formula, symmetry, system, theory, remark, minimum optical phonon frequency ω_min at the Γ point (imaginary modes negative) [cm⁻¹]
InN, F-43m, -3% biaxial strain in the (001) plane, PET-OMat-S (machine-learned potential), -, 441.2
TiSi2-type RuAl2, -, -2% uniaxial deformation along [100], r2SCAN, -, 142.0
rhombohedral Mg2SnGeO6, R3, -, SevenNet-0 (machine-learned potential), -, 158.4
hexagonal BaHfNi4Al6, P6/mmm, -, SevenNet-0 (machine-learned potential), -, -47.55
rock-salt SiC, Fm-3m, "+3% biaxial strain in the (001) plane, other dimensions held", non-SCC DFTB (tight binding), -, 505.7
hexagonal InC, P63mc, -, SevenNet-0 (machine-learned potential), -, 50.75
rutile titanium(IV) oxide, -, -, PBEsol, doubtful, 83.96
hexagonal ordered Sn0.5Si0.5C, P-6m2, at the lattice parameters of GeSiC2, LDA, -, -391.1
trigonal VSiC2, P3m1, -, MACE-MPA-0 (machine-learned potential), -, 181.1
lonsdaleite elemental silicon, -, -1.5% equibiaxial strain in (0001), SCC-DFTB (tight binding), -, 124.5
monoclinic RuWTi2O8, Cm, -, PET-MAD-S 1.6 (machine-learned potential), -, 78.36
rhombohedral ScAl3O6, R3, "[0001] axis strained by +3.6%, remaining dimensions unchanged", MACE-MPA-0 (machine-learned potential), -, 212.6